Computed values

We ran DFT-r2SCAN on rhodium on the aluminum site in rhombohedral perovskite LaAlO3 (remark: this charge state isn't settled) and found that its Rh–O nearest-neighbour bond length for charge +2 is 1.92 angstrom, its off-center distance of the Rh dopant, charge state +2 is 0.00 angstrom, its Rh–O nearest-neighbour bond length for charge +1 is 1.96 angstrom, its off-center distance of the Rh dopant, charge state +1 is 0.00 angstrom, its Rh–O nearest-neighbour bond length for charge 0 is 2.01 angstrom and its off-center distance of the Rh dopant, charge state 0 is 0.00 angstrom.
We ran DFT-r2SCAN on rhodium on the tellurium site in α-TeO2 and found that its Rh–O nearest-neighbour bond length for charge -5 is 2.07 angstrom and its off-center distance of the Rh dopant, charge state -5 is 0.80 angstrom.
We ran DFT-r2SCAN on rhodium on the aluminum site in YAG (Y3Al5O12) (substitutional site 16a, coordination number 6 with O ligands, mean bond length at the site 1.92 Å) and found that its Rh–O nearest-neighbour bond length for charge +3 is 1.94 angstrom, its off-center distance of the Rh dopant, charge state +3 is 0.00 angstrom, its Rh–O nearest-neighbour bond length for charge +2 is 1.96 angstrom, its off-center distance of the Rh dopant, charge state +2 is 0.00 angstrom, its Rh–O nearest-neighbour bond length for charge +1 is 1.98 angstrom and its off-center distance of the Rh dopant, charge state +1 is 0.00 angstrom.